Calculated properties

LaIr2 on an AlGaAs2(001) substrate; r²SCAN; interface energy 0.31 J/m²
Mo3Os on a Cd2SeTe(110) substrate; r²SCAN; interface energy 1.49 J/m²